Computed values

the gas-phase dissociative electron attachment e⁻ + RuH(CO) → Ru(CO) + H⁻ by CCSD(T)//ωB97X-D3(BJ) (remark: not checked against measurements) => thermochemical threshold energy at 0 K 2.15 eV
the gas-phase dissociative ionization e⁻ + MoCpCl(CO) → MoCpCl + CO⁺ + 2 e⁻ by r2SCAN-D4//ωB97X-D3(BJ) (remark: not checked against measurements) => thermochemical threshold energy at 0 K 15.59 eV
appearance of O⁺ from gaseous LaOBr under electron impact (co-products: LaBr + 2 e⁻) by PBE0-D3(BJ)//ωB97X-D3(BJ) (remark: not checked against measurements; a ground state's spin is unsure) => thermochemical threshold energy at 0 K 21.34 eV
the gas-phase dissociative ionization e⁻ + InH2(AsH3) → InH(AsH3) + H⁺ + 2 e⁻ by B2GP-PLYP-D3(BJ)//ωB97X-D3(BJ) (remark: not checked against measurements) => thermochemical threshold energy at 0 K 14.99 eV
gas-phase electron-impact dissociative ionization e + Sc(SH)₂ → Sc(SH)⁺ + SH + 2e by r2SCAN-D4//ωB97X-D3(BJ) (remark: not checked against measurements) => thermochemical threshold energy at 0 K 10.08 eV
the gas-phase ion-pair formation e⁻ + AsH2(vinyl) → AsH(vinyl)⁺ + H⁻ + e⁻ by ωB97M-V//ωB97X-D3(BJ) (remark: not checked against measurements) => thermochemical threshold energy at 0 K 10.26 eV
the gas-phase ion-pair formation e⁻ + AlMe2(dmae) → AlMe2⁻ + dmae⁺ (rearranged) + e⁻, dmae: 2-dimethylaminoethoxo by B2GP-PLYP-D3(BJ)//ωB97X-D3(BJ) (remark: not checked against measurements) => thermochemical threshold energy at 0 K 9.90 eV
the gas-phase ion-pair formation e⁻ + BH(OiPr) → B(OiPr)⁺ + H⁻ + e⁻ by ωB97M-V//ωB97X-D3(BJ) (remark: not checked against measurements) => thermochemical threshold energy at 0 K 10.10 eV
the gas-phase dissociative electron attachment e⁻ + ReH3 → ReH2⁻ + H by B2GP-PLYP-D3(BJ)//ωB97X-D3(BJ) (remark: not checked against measurements; a ground state's spin is unsure) => thermochemical threshold energy at 0 K 1.18 eV
gas-phase dissociative electron attachment e⁻ + SnMe3(NCO) → SnMe3 + NCO⁻ by PBE0-D3(BJ)//ωB97X-D3(BJ) (remark: not checked against measurements) => thermochemical threshold energy at 0 K 0.72 eV
the gas-phase dissociative ionization e⁻ + GeH(NMe2)2 → GeH(NMe2) + NMe2⁺ + 2 e⁻ by r2SCAN-D4//ωB97X-D3(BJ) (remark: not checked against measurements; a ground state's spin is unsure; the ion is taken intact, though it has a lower isomer) => thermochemical threshold energy at 0 K 9.87 eV
appearance of O⁺ from gaseous TeOF₃ under electron impact (co-products: TeF₃ + 2 e⁻) by PBE0-D3(BJ)//ωB97X-D3(BJ) (remark: not checked against measurements) => thermochemical threshold energy at 0 K 16.74 eV
dissociative attachment process e + ZrF₄ → F⁻ + ZrF₃ in the gas phase by PBE0-D3(BJ)//ωB97X-D3(BJ) (remark: not checked against measurements) => thermochemical threshold energy at 0 K 3.35 eV
electron-impact ion-pair formation from gas-phase Sn(NH₂)₃ yielding Sn(NH₂)₂⁺ and NH₂⁻ by r2SCAN-D4//ωB97X-D3(BJ) (remark: not checked against measurements) => thermochemical threshold energy at 0 K 9.05 eV
gas-phase dissociative electron attachment e⁻ + TeCl(NHMe) → TeCl + NHMe⁻ by B2GP-PLYP-D3(BJ)//ωB97X-D3(BJ) (remark: not checked against measurements) => thermochemical threshold energy at 0 K 1.82 eV
the gas-phase dissociative electron attachment e⁻ + Si(NMe2)2(NEtMe) → Si(NMe2)(NEtMe) + NMe2⁻ by ωB97M-V//ωB97X-D3(BJ) (remark: not checked against measurements) => thermochemical threshold energy at 0 K 1.40 eV
appearance of H⁺ from gaseous SnHF under electron impact (co-products: SnF + 2 e⁻) by PBE0-D3(BJ)//ωB97X-D3(BJ) (remark: not checked against measurements) => thermochemical threshold energy at 0 K 16.09 eV
the gas-phase dissociative electron attachment e⁻ + Mo(NtBu)2(NH2)2 → Mo(NtBu)(NH2)2 + NtBu⁻ by ωB97M-V//ωB97X-D3(BJ) (remark: not checked against measurements; far from the other functionals; a ground state's spin is unsure) => thermochemical threshold energy at 0 K 4.42 eV
the gas-phase dissociative electron attachment e⁻ + SiCpCl3 → SiCpCl2⁻ + Cl by r2SCAN-D4//ωB97X-D3(BJ) (remark: not checked against measurements) => thermochemical threshold energy at 0 K 2.17 eV
the gas-phase dissociative ionization e⁻ + GeH2(C2H4) → GeH(C2H4) + H⁺ + 2 e⁻ by r2SCAN-D4//ωB97X-D3(BJ) (remark: not checked against measurements) => thermochemical threshold energy at 0 K 16.42 eV
gas-phase electron-impact dissociative ionization e + TaHCl₂ → TaHCl⁺ + Cl + 2e by ωB97M-V//ωB97X-D3(BJ) (remark: not checked against measurements) => thermochemical threshold energy at 0 K 12.74 eV
gas-phase dissociative ionization e⁻ + BBr3(SMe2) → BBr3 + Me2S⁺ + 2 e⁻ by CCSD(T)//ωB97X-D3(BJ) (remark: not checked against measurements) => thermochemical threshold energy at 0 K 9.49 eV
the gas-phase dissociative ionization e⁻ + IrH2Cl → IrHCl + H⁺ + 2 e⁻ by ωB97M-V//ωB97X-D3(BJ) (remark: not checked against measurements) => thermochemical threshold energy at 0 K 16.48 eV
gas-phase dissociative ionization e⁻ + SiH3(OiPr) → SiH2(OiPr)⁺ + H + 2 e⁻ by r2SCAN-D4//ωB97X-D3(BJ) (remark: not checked against measurements) => thermochemical threshold energy at 0 K 10.63 eV